DFT results

We ran DFT-PBEsol on the band of the skeletal bend at CH bonded to two C and Hf (mixed with the skeletal bend at C bonded to three C and Hf; Hf-C stretch of CH bonded to two C and Hf; the 3rd highest in wavenumber of 3 such; one mode per cell) at the reacting site after the step O-H* + Hf(MeCp)2Me(OMe) → O-Hf(MeCp)Me(OMe)* + MeCpH on α-cristobalite SiO2(101) with 4.9 single silanols per nm² (1.6 nm² cell) (remark: such values missed their lab check in r2SCAN+rVV10; the product may have lower forms) and found that its harmonic vibrational frequency is 347 1/cm.
When the band of the rock of CH3 bonded to N (mixed with the antisymmetric deformation of CH3 bonded to N; the highest in wavenumber of 4 such; 2 modes per cell) at the reacting site after the step N-H* + Hf(NMe2)4 → N-Hf(NMe2)3* + HNMe2 on NH₂/NH-terminated amorphous Si₃N₄ (4.3 NH₂/nm², 4.3 NH/nm²) (simulation cell of 1.2 nm²) is calculated with r2SCAN+rVV10 (remark: such values missed their lab check in r2SCAN+rVV10; one small patch, and a learned potential made the glass; the product may have lower forms), the intensity-weighted ⟨ν̃_harm⟩ is 1274 1/cm.